{"formula": "indium zinc oxide (amorphous, 1 In per 1 Zn)", "case": "In atom (bonded to 6 O; 3.65 Å from the defect) at an O vacancy holding two H (charge 0; as two H on metals; the missing O was bonded to 2 In and 2 Zn; nearest metals Zn at 2.0 Å, In at 2.1 Å, Zn at 2.5 Å, In at 2.7 Å and In at 3.4 Å)", "xc": "DFT (r2SCAN)", "remark": "not checked against measurements; a learned potential made the glass; the structure isn't a minimum in HSE06; with the core hole its sign may differ", "initial-state ΔBE(In 1s) vs. the In mean in the defect-free film [eV]": -0.15, "initial-state In 1s core-level shift (CLS) from the same atom's binding energy in the pristine structure [eV]": -0.05}
{"formula": "amorphous multicomponent oxide with In, Ga and Zn cations in a mole ratio of 2:1:1", "case": "In atom (bonded to 6 O; 3.90 Å from the defect) at an O vacancy holding two H (charge 0; as two H on metals; the missing O was bonded to 1 In, 2 Ga and 1 Zn; nearest metals Ga at 1.7 Å, Zn at 1.8 Å, In at 2.2 Å, Ga at 3.1 Å and In at 3.7 Å)", "xc": "DFT (r2SCAN)", "remark": "not checked against measurements; a learned potential made the glass; with the core hole its sign may differ", "initial-state ΔBE(In 1s) vs. the In mean in the defect-free film [eV]": -0.07, "initial-state In 1s core-level shift (CLS) from the same atom's binding energy in the pristine structure [eV]": -0.07}
{"formula": "amorphous multicomponent oxide with In, Ga and Zn cations in a mole ratio of 4:1:1", "case": "In atom (bonded to 6 O; 3.60 Å from the defect) at an O vacancy (charge +2; the missing O was bonded to 4 In; nearest metals In at 2.2 Å, In at 2.5 Å, In at 2.5 Å, In at 2.6 Å and In at 3.1 Å)", "xc": "DFT (r2SCAN)", "remark": "not checked against measurements; a learned potential made the glass; without the cell's charged background, about 0.2 eV higher per unit of positive charge; with the core hole its sign may differ", "initial-state ΔBE(In 1s) vs. the In mean in the defect-free film [eV]": 0.31, "initial-state In 1s core-level shift (CLS) from the same atom's binding energy in the pristine structure [eV]": 0.25}
{"formula": "In₂O₃ in the amorphous phase", "case": "In atom (bonded to 6 O; 2.84 Å from the defect) at interstitial H (charge -1; as H on metal; nearest metals In at 1.9 Å, In at 2.0 Å, In at 2.8 Å, In at 3.3 Å and In at 3.6 Å)", "xc": "DFT (r2SCAN)", "remark": "not checked against measurements; a learned potential made the glass; usually not the lowest form at this charge; without the cell's charged background, about 0.2 eV higher per unit of positive charge; with the core hole its sign may differ", "initial-state ΔBE(In 1s) vs. the In mean in the defect-free film [eV]": 0.14, "initial-state In 1s core-level shift (CLS) from the same atom's binding energy in the pristine structure [eV]": 0.02}